MgB12H9 (P-3m1) by r²SCANh -> E_f -0.28 eV atom⁻¹
Mo5NiP2 (P-4) by r²SCAN+rVV10 -> E_f -0.38 eV atom⁻¹
Sr5VSb4 (R3) by r2SCAN -> E_f -1.08 eV atom⁻¹
RbSmGaH7 (P-1) by r2SCAN -> E_f -0.39 eV atom⁻¹